Computed values

MACE-MPA-0 (machine-learned potential) gives the (010) surface of Ti3Mo2Pt (space group Cmmm) (19.9 Å film) a surface energy of 1.9 J/m^2.
PET-OMat-S (machine-learned potential) gives YNiAl$_3$(001) surface (space group Pnma) (t$_{film}$ = 5.3 Å) a surface energy of 1.5 J/m^2.
DFT-PBEsol predicts that the (100) surface of HfTiNi2Si2 (space group Pmn21) (7.4 Å film) has a surface energy of 2.7 J/m^2.
DFT-HSE06 predicts that La$_2$AsSe(001) surface (space group I4$_1$/amd) (t$_{film}$ = 6.1 Å) (remark: doubtful: it includes the strain energy of another functional's geometry) has a surface energy of 0.6 J/m^2.
DFT (LDA) gives Ta$_2$Mo$_3$(110) surface (space group P4/mmm) (t$_{film}$ = 6.7 Å) (remark: doubtful: it includes the strain energy of another functional's geometry) a surface energy of 3.4 J/m^2.
PET-MAD-S 1.6 (machine-learned potential) gives ordered PbSnSe$_{0.5}$Te$_{1.5}$(100) surface (space group C2/m) (t$_{film}$ = 14.5 Å) a surface energy of 0.3 J/m^2.
DFT-r2SCAN predicts that Lu$_2$Cu$_2$In(100) surface (space group P4/mbm) (t$_{film}$ = 7.2 Å) has a surface energy of 1.5 J/m^2.
PET-OMat-S (machine-learned potential) predicts that V$_2$MoAu(110) surface (space group P4/mmm) (t$_{film}$ = 11.0 Å) has a surface energy of 2.0 J/m^2.
DFT-PBEsol gives phi-AgIn$_2$(100) surface (space group I4/mcm) (t$_{film}$ = 13.6 Å) a surface energy of 0.8 J/m^2.
WC gives Hf$_6$CN$_5$(010) surface (space group Cmmm) (t$_{film}$ = 13.6 Å) (remark: doubtful: it includes the strain energy of another functional's geometry) a surface energy of 1.7 J/m^2.
DFT (LDA) predicts that Sc$_2$CoSi$_2$(010) surface (space group C2/m) (t$_{film}$ = 7.8 Å) (remark: doubtful: it includes the strain energy of another functional's geometry) has a surface energy of 2.4 J/m^2.
HISS predicts that ScHfZn$_2$(110) surface (space group Fm$\bar{3}$m) (t$_{film}$ = 9.3 Å) (remark: doubtful: it includes the strain energy of another functional's geometry) has a surface energy of 1.7 J/m^2.
PET-OMAD-S (machine-learned potential) predicts that CaPtGe(001) surface (space group P2$_1$/c) (t$_{film}$ = 3.5 Å) has a surface energy of 1.2 J/m^2.
DFT-r2SCAN predicts that the (110) surface of V2Al3 (space group P4132) (9.4 Å film) has a surface energy of 2.0 J/m^2.
r2SCAN+SOC predicts that In$_2$CuAu$_3$Sn$_3$(11$\bar{2}$0) surface (space group P3m1) (t$_{film}$ = 4.6 Å) (remark: doubtful: it includes the strain energy of another functional's geometry) has a surface energy of 0.6 J/m^2.
DFT (LDA) predicts that CsRh$_2$As$_2$(101) surface (space group I4/mmm) (t$_{film}$ = 11.5 Å) (remark: doubtful: it includes the strain energy of another functional's geometry) has a surface energy of 1.0 J/m^2.
DFT-HSE06 gives Ti$_2$AlO$_5$(001) surface (space group Cmcm) (t$_{film}$ = 14.5 Å) (remark: doubtful: it includes the strain energy of another functional's geometry) a surface energy of 1.6 J/m^2.
DFT-HSE06 gives Pt$_5$Cu$_2$Ga(100) surface (space group Pbam) (t$_{film}$ = 13.4 Å) (remark: doubtful: it includes the strain energy of another functional's geometry) a surface energy of 1.9 J/m^2.
DFT-r2SCAN gives V$_5$Ge(010) surface (space group Cmmm) (t$_{film}$ = 12.2 Å) a surface energy of 3.2 J/m^2.
r2SCAN+rVV10 gives YZr$_4$Ru$_5$(101) surface (space group P4/mmm) (t$_{film}$ = 9.6 Å) a surface energy of 2.8 J/m^2.
DFT-PBEsol gives ordered Zr$_{0.5}$Ti$_{0.5}$Si$_2$(100) surface (space group Pmma) (t$_{film}$ = 10.8 Å) a surface energy of 1.7 J/m^2.
DFT-HSE06 predicts that Ti$_4$IrAu(110) surface (space group P4/mmm) (t$_{film}$ = 6.4 Å) (remark: doubtful: it includes the strain energy of another functional's geometry) has a surface energy of 2.2 J/m^2.
DFT-PBEsol gives Hf$_2$TiSi$_2$(100) surface (space group P4/mbm) (t$_{film}$ = 10.1 Å) a surface energy of 2.7 J/m^2.
PET-OMat-S (machine-learned potential) gives the (11-20) surface of Hf2CSb (space group P63/mmc) (5.1 Å film) a surface energy of 1.8 J/m^2.
DFT-HSE06 gives CoPd(10$\bar{1}$0) surface (space group P$\bar{3}$m1) (t$_{film}$ = 4.6 Å) (remark: doubtful: it includes the strain energy of another functional's geometry) a surface energy of 1.6 J/m^2.
DFT-PBEsol predicts that Pb$_2$OF$_2$(100) surface (space group P4$_2$/nmc) (t$_{film}$ = 16.3 Å) has a surface energy of 0.3 J/m^2.
DFT-HSE06 predicts that Co$_2$NiCu$_2$(110) surface (space group I4mm) (t$_{film}$ = 5.2 Å) (remark: doubtful: it includes the strain energy of another functional's geometry) has a surface energy of 1.5 J/m^2.
EAM (force field) gives CoPt$_6$Ni$_5$(010) surface (space group Cmmm) (t$_{film}$ = 11.4 Å) a surface energy of 2.5 J/m^2.
BEEF-vdW gives the (11-20) surface of BaAuGe (space group P-6m2) (11.1 Å film) (remark: doubtful: it includes the strain energy of another functional's geometry) a surface energy of 0.6 J/m^2.
PBEsol+D3(BJ) predicts that dicopper tin trisulfide(100) surface (space group Cmc2$_1$) (t$_{film}$ = 11.4 Å) (remark: doubtful: it includes the strain energy of another functional's geometry) has a surface energy of 0.7 J/m^2.
AM05 predicts that Pt$_4$AuCu(110) surface (space group P4/mmm) (t$_{film}$ = 9.8 Å) (remark: doubtful: it includes the strain energy of another functional's geometry) has a surface energy of 2.2 J/m^2.
HISS gives TiNi$_2$CuAl$_2$(010) surface (space group Amm2) (t$_{film}$ = 4.2 Å) (remark: doubtful: it includes the strain energy of another functional's geometry) a surface energy of 1.7 J/m^2.